First-principles data

We ran r2SCAN, Reuss's bound at 300 K on B33 nitinol and found that its bulk modulus (Reuss bound) at 300 K calculated with r²SCAN is 157.2 GPa. In experiments on TiNi (phase not stated), the bulk modulus is 140 GPa.